First-principles data

r2SCAN molecular dynamics run on pristine platinum (111) surface, one impact of a neutral 6.8 eV Xe atom, approach at 30° from perpendicular, extrapolated incoming path passing two first-layer Pt atoms at 1.53 and 1.72 Å, target temperature 0 K (remark: not checked against measurements; one trajectory, not a mean) finished: outgoing kinetic energy of the scattered xenon projectile = 2.85 eV, fraction of incident energy retained by the reflected Xe = 41.9 %, Xe reflection angle (from the surface normal) = 50 degrees, angular deflection of the scattered xenon from its initial direction = 100 degrees